formula; symmetry; theory; density of states at the Fermi level [per eV per atom]
Th3BSe2; C2/m; r2SCAN+rVV10; 0.38
Ra4AcMn3O12; R-3m; r2SCAN+U; 0.47
Ca3RhGe3; Cmcm; r²SCAN; 0.49
Pt2Cu9Au; P4/mmm; r²SCAN; 0.26
Ba2SrAlO; P4/mmm; r2SCAN+rVV10; 0.35
Cu; P6/mmm; r²SCAN; 0.29
Sc4AuC2; Cmcm; r²SCAN; 0.50
Y2Mn17C2; P1; r²SCAN; 0.69